Q: What does r2SCAN give for LaZnSi (space group P63/mmc)?
A: The density of states within about 0.2 eV of the Fermi energy is 0.635 states/eV per atom, the Hill shear modulus is 62.13 GPa, the VRH Young's modulus is 148.5 GPa, the second-order elastic constant C11 is 180.0 GPa, the second-order elastic constant C12 is 40.96 GPa and the second-order elastic constant C13 is 41.75 GPa.